Computed values

Crystal; Space group; Method; Remark; Result; lab value
K3BiBr6; P21/c; r2SCAN+rVV10; -; volume 35.2 Å³/atom; -
inverse spinel CuFe2O4; Imma; r2SCAN+rVV10; -; formation energy -1.44 eV/atom; CuFe2O4 (tetragonal, I41/amd): formation enthalpy -969 kJ/mol (298 K)
LiNiMnO4; P2/m; r2SCAN+U; -; calculated band gap 0.68 eV; -
NpIr2Ge2; P21/m; DFT-r2SCAN; -; "density 14.09 g/cm³; energy above competing phases -54 meV/atom; cohesive energy 6.01 eV/atom; states at Fermi level 0.52 per eV per atom"; -
CuSe2Cl; P21/c; r2SCAN+rVV10; -; formation energy -0.38 eV/atom; -
NaMn2F6; C2/m; DFT-PBE; -; volume 14.2 Å³/atom; -
Ni7Ga9; P-31m; DFT-PBE; -; "density 8.00 g/cm³; energy above competing phases 24 meV/atom; cohesive energy 3.93 eV/atom; states at Fermi level 0.30 per eV per atom"; -
LuAgSi; P-62m; DFT-r2SCAN; -; "shear modulus 65 GPa; Young's modulus 162 GPa"; -
NaLaS2; R3m; r2SCAN+rVV10; -; "bulk modulus 42 GPa; shear modulus 21 GPa; Young's modulus 54 GPa"; -
chalcopyrite CuInSe2; I-42d; DFT-PBE; -; formation energy -0.44 eV/atom; formation enthalpy -200 kJ/mol
Cs2Nb3Re3Se6; P-6; r2SCAN+rVV10; -; calculated band gap 0.72 eV; -
EuClF; Pnma; DFT-r2SCAN; the magnetic order is undecided; "largest atomic moment 6.77 μB; magnetisation 1.42 T; lead of parallel spins over the best other order 0.0 meV per magnetic atom"; -